{"compound": "Ga3Al2P3Sb2", "space_group": "Imm2", "system": "(100) surface, 4.0 Å film", "method": "r2SCAN meta-GGA", "ionization energy [eV]": 5.66}
{"compound": "P1 Pt3 Y1", "space_group": "I4mm", "system": "(100) face, t_film = 5.9 Å", "method": "r2SCAN meta-GGA", "N(E) within ~0.2 eV of EF [states/eV per atom]": 0.525}